Formula	Space group	Theory	Remark	Result
Pt (111) coating on In2O3 (110) (bixbyite structure)	-	r²SCAN+rVV10 with HSE06 band edges	-	Schottky barrier Φ_n 0.208 eV
Nb3Si2 (111) on top of Ba2MgWO6 (111)	-	r²SCAN+rVV10	-	minimum atom–atom distance between film and substrate 1.81 angstrom; interface dipole 2.76 eV
SnTe (100) deposited on SiC (100) [F-43m], fit 2	-	r²SCAN+rVV10 with HSE06 band edges	-	band offset VBM(SnTe) − VBM(SiC) 1.90 eV; band offset CBM(SnTe) − CBM(SiC) -0.0704 eV
β-Ga1.75In0.25O3/β-Ga1.75Al0.25O3 heterojunction, coherently strained to (001)-oriented β-Ga1.75In0.25O3	-	a dielectric-dependent hybrid with spin–orbit coupling	this method failed a lab check: barrier for holes	band offset VBM(β-Ga1.75In0.25O3) − VBM(β-Ga1.75Al0.25O3) -0.0648 eV
BaGeO3 (001) deposited on ZrSe3 (001)	-	r²SCAN+rVV10 with HSE06 band edges	-	band offset VBM(BaGeO3) − VBM(ZrSe3) -1.03 eV; band offset CBM(BaGeO3) − CBM(ZrSe3) 3.53 eV
Im-3m Nb(110) on Pnma LaScO3(100)	-	r²SCAN+rVV10	this method failed a lab check: work of separation	work of separation 2.03 J/m2
Y4TaN5	I4	r2SCAN	-	formation enthalpy -1.8 eV/atom
Ra (110) on top of FePt (100)	-	r²SCAN+rVV10	-	work of separation 2.61 J/m2; minimum atom–atom distance between film and substrate 3.01 angstrom; Φ(Ra) − Φ(FePt) -2.40 eV